DFT results

RaMg2FeH8 (space group P-3m1, #164) was studied in r2SCAN, where its density equals 4.38 g/cm3, its energy relative to the most stable decomposition products equals -25 meV per atom and its E_coh equals 2.76 eV atom⁻¹.
Within rev-vdW-DF2, CuBr (space group P3_121, #152) is found to have a density of 5.37 g/cm3. Measurements on CuBr (γ, F-43m) find a density of 5.132 g/cm³ (289 K, pycnometry).
Within r2SCAN+rVV10, Cr4CN2Cl2 (space group P-3m1, #164) is found to have an E_f of -0.8 eV atom⁻¹.
Within r2SCAN, β-MnB is found to have an E_f of -0.5 eV atom⁻¹. Measurements on it find a formation enthalpy of -75.3 kJ/mol (298 K).
mullite-type Bi2Fe4O9 was studied in r2SCAN+rVV10, where its magnetization M equals 0.0 μ_B/atom.
Within PET-MAD, harmonic (on a structure that the potential relaxed and DFT didn't), RbK5O3 (space group P4/nmm, #129) is found to have a wavenumber of the lowest-lying q = 0 optical phonon computed with an ML potential (negative for an unstable mode) of 17 cm-1, a ML-potential frequency of the top Gamma-point phonon excluding the LO shift of 352 cm-1, a minimum phonon frequency over cell-doubling q-points with a machine-learned interatomic potential (negative values denote imaginary frequencies) of -35 cm-1, a largest imaginary phonon frequency from a machine-learning potential (given as negative, 0 if none) of -35 cm-1 and a MLIP maximum phonon frequency of 353 cm-1.
K2V2O5 (space group Fdd2, #43) was studied in r2SCAN, where its largest site-resolved magnetic moment equals 0.70 μB, its magnetization equals 0.15 T, its magnitude of the spin polarisation of the Fermi-level density of states equals 100 % and its E(lowest non-FM order) − E(FM) equals 27 meV per magnetic atom.
Within r2SCAN+U, CaFe3Ti4O12 (space group Im-3, #204) is found to have an E_f of -2.8 eV atom⁻¹.
Within PBE, Rb2Gd3AsS4 (space group R3m, #160) is found to have a density of 5.01 g/cm3, an energy relative to the most stable decomposition products of 28 meV per atom and an E_coh of 4.55 eV atom⁻¹.
Within r2SCAN, Tm2CO (space group R-3m, #166) is found to have an E_f of -2.1 eV atom⁻¹.
Within r2SCAN+U, Ni4MnO5 (space group I4/mmm, #139) is found to have an atomic volume of 10 Å³ per atom.
Within r2SCAN, K3CuO2 (space group I4/mmm) is found to have an E_f of -1.2 eV atom⁻¹.